DFT results

[SCAN] Tl₂Mg₁₂Cd₄InAlSe₁₈ (Pm, No. 6): formation energy = -1.1 eV/atom
[r²SCAN] La₂CeYTi₂O₁₀ (Pm, No. 6): formation energy = -3.7 eV/atom
[r²SCAN] BaSrScO₃Cl (P4̄2₁m, No. 113): formation energy = -3.3 eV/atom
[r²SCAN] TaNb₂SnC₂ (P6₃/mmc, No. 194): formation energy = -0.5 eV/atom
[r²SCAN] ZnAl₂GeAs₄ (I4̄2m, No. 121): formation energy = -0.4 eV/atom
[r²SCAN] BaSr3Ni4 (P3m1): formation energy = 0.0 eV/atom
[HSEsol] Be2B2O5 (P21): formation energy = -2.7 eV/atom
[r²SCAN] HgIn₂SnS₆ (I4₁/amd, No. 141): formation energy = -0.6 eV/atom
[r²SCAN] Ir₃Si₄ (Pnma, No. 62): formation energy = -0.5 eV/atom
[r²SCAN] ZrSiN (P4/nmm, No. 129): formation energy = -1.0 eV/atom
[HSE06+D3] Ag₂MnWO₆ (P3̄1c, No. 163): formation energy = -1.3 eV/atom
[HSE06] NiHfW₃O₁₂ (Pna2₁, No. 33): formation energy = -2.3 eV/atom
[r²SCAN] La₂HfO₅ (Pnma, No. 62): formation energy = -3.8 eV/atom
[r2SCAN+U] Sr8Co15MoO32 (Pm): formation energy = -1.8 eV/atom
[r²SCAN] K₇AgCrV₈Te₇O₄₈ (P3, No. 143): formation energy = -1.8 eV/atom
[r2SCAN+D4] SbSeBr (P-3m1): formation energy = -0.4 eV/atom
[r2SCANh] Sr2MnGe3(PO4)6 (P-1): formation energy = -2.4 eV/atom
[r2SCAN+rVV10] BiAlSnO₆ (P4₂nm, No. 102): formation energy = -1.9 eV/atom
[r²SCAN] Ti₃CN (P3₁12, No. 151): formation energy = -1.3 eV/atom
[r2SCAN+rVV10] Ba4Pt2HfTiO12 (P63mc): formation energy = -2.7 eV/atom
[r2SCAN+U+rVV10] Mn₃(SeO₃)₄ (P1̄, No. 2): formation energy = -1.3 eV/atom
[r2SCANh] CrNbO₄ (Pbcn, No. 60): formation energy = -2.8 eV/atom
[r2SCAN+rVV10] Si(HPO₄)₂ (P1, No. 1): formation energy = -2.2 eV/atom
[HSE06] Ge₂SeS (Pmc2₁, No. 26): formation energy = -0.2 eV/atom